A surface Ru atom (bonded to 9 Ru, and to C of the adsorbate; level with the adsorbate-free surface's top heavy atom; one of 3 alike) beside reacted HfCp2Me2 (split into C11H13Hf (on Ru) and CH3 (on Ru)) on clean (0001) surface of ruthenium (areal coverage of 0.99 per square nanometer) was studied in r2SCAN+rVV10 (remark: other products may be lower), where its length of the shortest ruthenium–ruthenium bond equals 2.57 Å, its longest Ru–Ru bond length equals 2.75 Å and its bond length between surface Ru and adsorbate C equals 2.32 Å.